Computed values

InGaN2 (I-42d) by DFT (r2SCAN) → elastic shear modulus 79 GPa, Young's modulus 204 GPa
inverse trirutile Cr2WO6 by r2SCAN+U → ΔHf -2.32 eV per atom
sodium orthovanadate (Pmn21) by DFT (r2SCAN) → lowest energy change on exchanging the positions of two dissimilar atoms 6.07 eV
La2MgRuO6 (R-3) by DFT (r2SCAN) → elastic shear modulus 74 GPa, Young's modulus 193 GPa
Ca3MgTe4 (Cmmm) by DFT (r2SCAN) → compression modulus 42 GPa
CaSnF6 (Fm-3m) by r2SCAN+rVV10 → net magnetization 0.00 μB/atom
Mg2Ag3 (I4/mmm) by r2SCAN+rVV10 → net magnetization 0.00 μB/atom
CsIn5S8 (C2/m) by r2SCAN+rVV10 → average volume per atom 23.9 A^3/atom
silver aluminum sulfide (P3m1) by HSEsol → net magnetization 0.00 μB/atom
ordered CaSnAs1.5P0.5 (C2) by r2SCAN+rVV10 → ρ_calc 4.23 g/cm3, formation energy with respect to competing phases 138 meV atom⁻¹, crystal binding energy relative to isolated atoms 3.62 eV per atom
RbGe3NbO9 (P-6c2) by hybrid DFT (HSE06) → ΔHf -2.05 eV per atom
Mo2Pd3 (I4/mmm), (001) surface by DFT (r2SCAN) → r²SCAN ΔE_ads(O) 1.323 eV, adsorption energy of OOH calculated with the r²SCAN functional 3.38 eV, r²SCAN adsorption energy difference ΔE_O − ΔE_OOH -2.06 eV
RuIr8As23 (Pm) by DFT (r2SCAN) → net magnetization 0.00 μB/atom
K3YF6 (P21/c) by HSEsol → ΔHf -3.48 eV per atom
Sr16Mn7RuMo8O48 (P-1) by r2SCAN+U → net magnetization 0.06 μB/atom
Sb3O2F5 (P2/c) by HSE06+D3 → net magnetization 0.00 μB/atom
YCu2ScTe4 (P3m1) by hybrid DFT (HSE06) → calculated min. direct gap 1.49 eV, calculated SOC-corrected band gap 0.70 eV
Tm3S2 (01-15) (R-3m) by DFT (r2SCAN) (remark: on (01−15), with the saddle 0.20 eV below the gas) → activation barrier Ea for dissociative adsorption of NH3(g) calculated with the r2SCAN functional 0.00 eV
Sm6NpO12 (R-3) by hybrid DFT (HSE06) (remark: 4f levels left out) → calculated min. direct gap 3.73 eV
Ba6Sc2Ga4O15 (Cc) by DFT (r2SCAN) → average volume per atom 15.2 A^3/atom
Rh3InSnSe2 (R-3m), neutral missing selenium atom (VSe) by r2SCAN+rVV10 → ΔM_tot per vacancy 0.00 Bohr magnetons
AgAsO2 (C2) by hybrid DFT (HSE06) → calculated energy band gap 3.73 eV
FeRu (Pm-3m), (101) surface by DFT (r2SCAN) → vacuum work function 4.73 eV
Al2Hf5N3 (R-3m) by r2SCAN+rVV10 → ρ_calc 11.17 g/cm3, formation energy with respect to competing phases 35 meV atom⁻¹, crystal binding energy relative to isolated atoms 6.90 eV per atom, electronic density of states at the Fermi level N(EF) 0.34 per eV per atom